Calculated properties

formula & theory & remark & log10 of the rate constant in cm³ molecule⁻¹ s⁻¹ (100 °C, high-pressure limit) & log10 of the rate constant in cm³ molecule⁻¹ s⁻¹ (200 °C, high-pressure limit) & log10 of the rate constant in cm³ molecule⁻¹ s⁻¹ (300 °C, high-pressure limit) & log10 of the rate constant in cm³ molecule⁻¹ s⁻¹ (400 °C, high-pressure limit) \\
\hline
the gas-phase ligand exchange CrO2Cl2 + AlH(CH3)2 → CrH(O)2Cl + Al(CH3)2Cl & transition-state theory with Eckart tunneling on r2SCAN-D4//ωB97X-D3(BJ) & not checked against measurements; one step's saddle wasn't found in DFT; overstated, as the saddle lies below the reactants & -12.0 & -12.6 & -12.9 & -13.2 \\